Simulation summary

Crystal, Space group, Method, Remark, Result
LaRe on amorphous HfO2, -, DFT (r2SCAN), a learned potential made the glass, separated-electrode WF 2.61 eV; work of adhesion Wad for rigid separation 2.88 J m⁻²
MnFe5Rh2, Pn-3m, DFT (r2SCAN), -, formation energy from the elements -0.11 eV atom⁻¹
cubic PbS(100) on tetragonal ScVO₄(110), -, r2SCAN+rVV10 with HSE06 band edges, -, barrier height for holes going from PbS to ScVO₄ 3.80 eV; barrier height for electrons going from ScVO₄ to PbS 0.107 eV
cubic LiF(100) deposited on orthorhombic SiB₃(100), -, r2SCAN+rVV10, -, work of interfacial separation 0.316 J m⁻²; shortest distance across the interface 1.85 Å
"orthorhombic La₂TiO₅(100) on tetragonal CuGaSe₂(110), coincidence cell 2", -, r2SCAN+rVV10 with HSE06 band edges, -, barrier height for holes going from La₂TiO₅ to CuGaSe₂ -2.60 eV; barrier height for electrons going from CuGaSe₂ to La₂TiO₅ 1.13 eV
ZrSiS/1L-PtSe₂ contact, -, r2SCAN+rVV10 with HSE06 band edges, "this method failed a lab check: a barrier's change between two contacts, against spectra", Schottky barrier height for electrons 0.827 eV; Schottky barrier height for holes 0.914 eV
cubic MgO(100) on cubic ErNiSb(100), -, r2SCAN+rVV10 with HSE06 band edges, 4f levels left out, barrier height for holes going from MgO to ErNiSb -3.79 eV; barrier height for electrons going from ErNiSb to MgO 2.51 eV
cubic Ir₂P(110) deposited on cubic Fe₃Si(110), -, r2SCAN+rVV10, -, work of interfacial separation 4.82 J m⁻²; shortest distance across the interface 2.39 Å; contact potential difference 0.319 eV